the reaction hfac* + CH3CH2OH* → Hhfac* + CH3CH2O* on Cu(111) (Hhfac: hexafluoroacetylacetone (enol), hfac: hexafluoroacetylacetonate) was studied in harmonic transition-state theory on rev-vdW-DF2 (remark: this method missed its lab check on barriers; a lower minimum lies just before the saddle), where its log10 of the site-normalized forward rate constant in s⁻¹ at unit coverages, 200 °C equals 9.0, its log10 of the site-normalized forward rate constant in s⁻¹ at unit coverages, 300 °C equals 9.3 and its log10 of the site-normalized forward rate constant in s⁻¹ at unit coverages, 400 °C equals 9.6. Within transition-state theory on r2SCAN+rVV10, benzoic acid adsorbed on bare (100) face of TiN (surface cell area 1.16 nm²) (remark: not checked against measurements) is found to have a kB T² d ln k_des/dT for molecular desorption at 250 °C of 1.85 eV, a log10(A_des / s⁻¹) for molecular desorption at 250 °C of 18.6, a decadic logarithm of the molecular desorption rate constant in s⁻¹ at 150 °C of -3.4, a decadic logarithm of the molecular desorption rate constant in s⁻¹ at 250 °C of 0.8, a decadic logarithm of the molecular desorption rate constant in s⁻¹ at 350 °C of 3.7 and a decadic logarithm of the molecular desorption rate constant in s⁻¹ at 450 °C of 5.7. Within r2SCAN meta-GGA, a Zn atom (bonded to 4 O; 3.84 Å from the defect) at an O vacancy (charge 0; the missing O was bonded to 1 In, 1 Ga and 2 Zn; nearest metals Zn at 1.6 Å, In at 1.9 Å, Zn at 2.3 Å, Ga at 2.5 Å and Zn at 3.2 Å) in amorphous 1:1:2 indium-gallium-zinc oxide (remark: such values missed their lab check; a learned potential made the glass; it may ionize in a larger cell; includes a lasting rearrangement of the glass; the sign means little, as η is near 1) is found to have a nuclear quadrupole coupling constant C_Q of ⁶⁷Zn of 20.3 MHz and an EFG asymmetry parameter η of 0.95. An O atom (bonded to 3 In; 3.43 Å from the defect) at an O vacancy holding one H (charge +1; as H on metal; the missing O was bonded to 2 In, 1 Ga and 1 Zn; nearest metals In at 2.1 Å, Zn at 2.2 Å, In at 2.2 Å, Ga at 2.5 Å and Zn at 3.0 Å) in amorphous In-Ga-Zn oxide (In:Ga:Zn = 2:1:1) was studied in r2SCAN meta-GGA (remark: such values missed their lab check; a learned potential made the glass), where its ¹⁷O quadrupolar coupling constant C_Q equals 4.14 MHz and its EFG asymmetry parameter η equals 0.71.